Calculated properties

Na4AgAu3Te2Se2 in Fmm2 by DFT (r2SCAN) (remark: doubtful: the cell and its end members may not have kept one structure) → ΔE<sub>mix</sub> vs. P4mm Na<sub>2</sub>Ag<sub>2</sub>TeSe and P4mm Na<sub>2</sub>Au<sub>2</sub>TeSe -3.747 meV atom⁻¹